When an O atom (bonded to 3 In; 3.30 Å from the defect) at interstitial H (charge +1; as a hydroxyl; nearest metals In at 2.4 Å, In at 2.6 Å, In at 2.7 Å, Ga at 2.8 Å and Ga at 2.8 Å) in amorphous In-Ga-Zn oxide (In:Ga:Zn = 4:1:1) is calculated with HSE06 on r2SCAN geometries (remark: such values missed their lab check; a learned potential made the glass; includes a lasting rearrangement of the glass; the sign means little, as η is near 1), the quadrupole coupling C_Q of ¹⁷O is 6.10 MHz.
We ran harmonic transition-state theory on r2SCAN+rVV10//rev-vdW-DF2 on the step in which adsorbed Hf(NH2)F2 and adsorbed H react to give adsorbed Hf(NH2)F and adsorbed HF on Hf/N-terminated HfN(100) (remark: the same calculation in rev-vdW-DF2 missed its lab check on barriers; freeing the products takes more than this barrier; only an estimate, as no saddle converged; a reactant or product has no intact minimum) and found that its log10 of the forward rate constant in s⁻¹ (200 °C, per site at unit coverages) is -19.6, its log10 of the forward rate constant in s⁻¹ (300 °C, per site at unit coverages) is -14.0 and its log10 of the forward rate constant in s⁻¹ (400 °C, per site at unit coverages) is -10.0.